DFT results

## N(CH3)2(ads) → CH3NCH2(ads) + H(ads) on HfSi(210) (Si termination, b < c < a setting)
RPBE//rev-vdW-DF2 results
remark: not checked against measurements
reaction energy (each species adsorbed separately): 0.66 eV

## amorphous In-Ga-Zn oxide (In:Ga:Zn = 3:2:1), Ga atom (bonded to 5 O; 3.68 Å from the defect) at interstitial H (charge -1; as H on metal; nearest metals In at 1.9 Å, In at 1.9 Å, Zn at 2.7 Å, In at 3.2 Å and In at 3.3 Å)
r2SCAN meta-GGA results
remark: such values missed their lab check; a learned potential made the glass; usually not the lowest form at this charge
quadrupole coupling C_Q of ⁷¹Ga: -16.2 MHz
field-gradient asymmetry η: 0.56

## reaction of SiH3-OH with H3PO4 in water that breaks the Si-O bond, 3 extra explicit H2O, [etchant] = 1 M, associative pathway
r2SCAN-D4/SMD//B3LYP-D4 results
remark: this method missed its lab check; the change with temperature is unreliable
log10 of the Eyring rate per bond in s⁻¹ (80 °C, 1 mol/L of etchant): 3.7
log10 of the Eyring rate per bond in s⁻¹ (160 °C, 1 mol/L of etchant): 3.7

## TiO2 (anatase), film with -3% equibiaxial strain in the (101) plane, C2/m symmetry, axes labeled as in undistorted anatase
DFT (PBEsol) results
remark: the same calculation in PBEsol on the r2SCAN+rVV10 structure missed its lab check
optical permittivity along a: 6.46
optical permittivity along b: 7.07
optical permittivity along c: 6.14

## clean (110)-oriented RuAl surface, I atom (bonded to Si; one of 2 alike) of intact adsorbed SiI4, adsorption density 1.00 nm⁻²
PBEsol ΔSCF on r2SCAN+rVV10 geometries results
remark: not checked against measurements; at best metastable, as a reacted form is lower; a charge-transfer final state, so the main line may lie higher
core-level I 3d5/2 binding-energy shift (relative to I bonded to Si in gaseous SiI4, after adding the adsorbate-free surface's work function): -2.66 eV

## the gas-phase reaction Ru(cyclo[CHCHCHCHN])(EtCp) + Si(OH)(NH2)3 → Ru(OSi(NH2)3)(EtCp) + cyclo[CHCHCHCHNH], second reactant: a molecular model of a silanol on nitride; surface modeled: silicon nitride
PBE0-D3(BJ)//ωB97X-D3(BJ) results
remark: not checked against measurements; the new group bends back onto the metal, which a surface may not allow
reaction enthalpy at 298 K: 98.1 kJ/mol

## amorphous In-Ga-Zn oxide (In:Ga:Zn = 1:3:2), O atom (bonded to 1 In and 2 Ga; 2.88 Å from the defect) at interstitial H (charge -1; as H on metal; nearest metals Zn at 1.9 Å, In at 1.9 Å, Ga at 2.6 Å, In at 2.8 Å and Zn at 2.8 Å)
LAK on r2SCAN geometries results
remark: such values missed their lab check; a learned potential made the glass; usually not the lowest form at this charge; includes a lasting rearrangement of the glass
quadrupole coupling C_Q of ¹⁷O: 4.11 MHz

## wurtzite BeO (No. 186), interstitial W atom
r2SCAN meta-GGA results
remark: this charge state isn't settled
distance from the W atom to its nearest neighbour, O (charge +6): 1.84 Å
distance from the W atom to its nearest neighbour, O (charge +5): 1.81 Å
distance from the W atom to its nearest neighbour, O (charge +4): 1.93 Å
distance from the W atom to its nearest neighbour, O (charge +3): 1.99 Å
distance from the W atom to its nearest neighbour, O (charge +2): 2.04 Å
distance from the W atom to its nearest neighbour, O (charge +1): 2.08 Å